At the DFT-LDA level, the hexagonal GaAl2As3 (10-10) surface [P6_3mc, No. 186] (6.9 Å film) (remark: doubtful: it includes the strain energy of another functional's geometry) shows a surface energy per unit area of 0.74 J/m2.
According to HSE, the point defect Rh_Pb (6-fold site) in tetragonal Pb3O4 [P4_2/mbc, No. 135] (1 in 12) (remark: doubtful) has a calculated maximum gap around the Fermi energy of 1.212 eV. In experiments on undoped Pb3O4 (red lead, P42/mbc), the band gap is 2.14 eV.
At the AM05 level, a neutral Ru vacancy (next to 1 C and 2 N) in Mo2Ru2CN [Pm] (36-atom cell) shows an average DOS within approximately ±0.4 eV of the Fermi level of 0.637 states/eV per atom.
At the r²SCAN level, In substituting for Al in Sc2Pd3Al [P-3m1] (1 in 8) shows a lattice constant a of 4.558 Å, a cell length c of 11.16 Å, a mean dopant-site bond length (CN = 8) of 2.877 Å and a ΔV/V (per-atom volumes) of 0.757 %.